crystal  symmetry  system  method  remark  result
C$_{4}$NbScTiZr  Imma  -  DFT-HSE06  -  cell volume per atom 11.5 Å3/atom
tetragonal NbO$_{4}$Y  I4$_{1}$/a  (001) surface, slab thickness = 13.6 Å  SCAN+rVV10  -  E$_{vac}$ − E$_{VBM}$ 7.60 eV
HgMgS$_{2}$  Cm  (010) surface, slab thickness = 7.6 Å  DFT-PBEsol  -  E$_{vac}$ − E$_{CBM}$ 4.28 eV
Co$_{2}$FeNi  P4mm  -  DFT-HSE06  -  density of states within about 0.2 eV of the Fermi energy 0.476 states/eV per atom; electron spin polarization in an energy window around E$_{F}$ -61.63 %; highest spin magnetic moment among all atomic sites 3.092 Bohr magnetons
AlGaNSb  Cc  arsenic-for-nitrogen substitution (As$_{\mathrm{N}}$), 1 out of 8  DD-r2SCANH+SOC  -  calculated widest gap in the density of states around E$_{F}$ 0.949 eV; calculated HOMO-LUMO gap 0.949 eV
AsIn$_{2}$P  P$\bar{6}$m2  (11$\bar{2}$0) surface, slab thickness = 9.7 Å  DFT-HSE06  -  calculated E$_{g}$ 0.00 eV
AgAsO$_{2}$  C2  -  DFT-PBEsol  -  bulk modulus B 50 GPa
Co4Pt4Ni  I4/mmm  (100) surface, 7.9 Å film  DFT-PBEsol  -  vacuum work function 4.98 eV
V3Pt4Ni  Pmmm  neutral V-on-Ni antisite, 32-atom cell, from the pure elements  DFT-r2SCAN  -  E$_{form}$ -0.89 eV
Ge$_{2}$Ta$_{2}$Ti  P4/mbm  (100) surface, slab thickness = 10.1 Å  HSEsol  -  calculated E$_{g}$ 0.00 eV
B$_{2}$CaPd$_{8}$Y  P$\bar{3}$1m  neutral missing boron atom (v$_{\mathrm{B}}$), 36 atoms per supercell, pure elements as reference  DFT-r2SCAN  -  E$_{form}$ 0.95 eV
O$_{8}$SiTi$_{3}$  P2/m  bismuth-for-silicon substitution (Bi$_{\mathrm{Si}}$), 1 out of 4  DFT-HSE06  doubtful: it includes the strain energy of another functional's geometry  substitution energy 6.46 eV
SScSe  P$\bar{1}$  -  DFT-HSE06  -  calculated E$_{g}$ (direct) 2.073 eV
MoPd$_{3}$Se$_{8}$  R$\bar{3}$  -  DFT-PBEsol  doubtful  energy relative to the composition-weighted average of PdSe$_{2}$ and MoSe$_{2}$ in their Pa$\bar{3}$ forms -60.26 meV atom⁻¹
Ca$_{4}$GeSe$_{5}$  I4  tin-for-germanium substitution (Sn$_{\mathrm{Ge}}$), 1 out of 4  DFT-r2SCAN  -  unit-cell edge length a 9.360 Å; unit cell dimension c 5.930 Å; mean dopant–neighbour distance over the 6 closest atoms 3.012 Å; lattice volume change on a per-atom basis 0.819 %
SeTeW  Pmmn  neutral missing selenium atom (v$_{\mathrm{Se}}$), 24 atoms per supercell, pure elements as reference  rVV10  -  E$_{form}$ 2.92 eV